Calculated properties

Crystal, Symmetry, Theory, Result
Y5InTe4, "I4/m, #87", r2SCAN+rVV10, occupation n_4d per Y atom 2.1; occupied Y 4d band center relative to the Fermi level -3.06 eV; occupation n_5s per In atom 1.2; occupied In 5s band center relative to the Fermi level -5.73 eV; occupation n_5p per In atom 2.7; occupied In 5p band center relative to the Fermi level -1.43 eV
LaIrZn2, R3m, DFT-r2SCAN, ρλ product along the least favorable axis 20.7 ×10⁻¹⁶ Ω m²